DFT results

Within r²SCAN+D3(BJ), Mo3Nb2Se10 [Cm, #8] is found to have a shortest Nb–X distance (X in the first shell) of 2.529 Å and a largest Nb–ligand distance in the first coordination shell of 2.615 Å.
Al2TaNbO8 [Cm] was studied in DFT (r2SCAN), where its shortest Nb–X distance (X in the first shell) equals 1.793 Å and its largest Nb–ligand distance in the first coordination shell equals 2.309 Å.
Within r²SCAN+rVV10, NbHfSe2Te2 [C2/m, #12] is found to have a shortest Nb–X distance (X in the first shell) of 2.632 Å and a largest Nb–ligand distance in the first coordination shell of 2.809 Å.
Within r²SCAN+D3(BJ), SnNbS2Se2 [C2/m, #12] is found to have a shortest Nb–X distance (X in the first shell) of 2.495 Å and a largest Nb–ligand distance in the first coordination shell of 2.606 Å.